First-principles data

| Formula | Symmetry | Case | measured | Method | Remark | Result |
|---|---|---|---|---|---|---|
| RbCuScF6 | P312 | on the lattice of RbCuAlF6 | - | r2SCAN | - | R(589 nm) 4.229 %; real part of the complex refractive index at 589 nm 1.517; extinction coefficient κ (λ = 589 nm) 0.027; real part of the complex refractive index at 193 nm 1.514; extinction coefficient κ (λ = 193 nm) 0.050 |
| GaS (gallium(II) sulfide) | Fm-3m | - | GaS (P63/mmc): bulk modulus 37 GPa | PBEsol | - | compression modulus 83 GPa |
| In7Bi2 | P-31m | - | - | SCAN | doubtful: it includes the strain energy of another functional's geometry | formation energy 0.1 eV per atom |
| TiNi7 | P-6m2 | - | - | r2SCAN | doubtful | C33 348.6 GPa; C44 61.20 GPa; Poisson's ratio (Voigt–Reuss–Hill average) 0.342; longitudinal wave velocity of the polycrystalline aggregate 5.981 km/s; speed of sound (shear waves, polycrystal) 2.929 km/s; Debye temperature (elastic) 440.8 K |
| Ru6PtNi2 | P-3m1 | - | - | r2SCAN | - | lattice constant a 2.667 Å; c lattice constant 19.32 Å; mass density 12.82 g/cm3; average nearest-neighbor distance 2.598 Å; minimum distance from Ru to its nearest neighbors 2.581 Å; maximum distance from Ru to its first-shell neighbors 2.801 Å |
| BaBiCuS3 | Cmcm | - | - | MACE-MPA-0 (machine-learned potential) | - | V/N 25 Å³/atom |
| ZrCo5Al2 | R-3m | - | - | r2SCAN | doubtful | mass density 7.179 g/cm3; average nearest-neighbor distance 2.443 Å; lattice constant a 4.157 Å; c lattice constant 20.39 Å; mean distance between the zirconium site and the 8 closest atoms 2.604 Å |
| BaNa2HfSe4 | I-42m | - | - | HSE06 | - | computed minimum direct band gap 3.353 eV |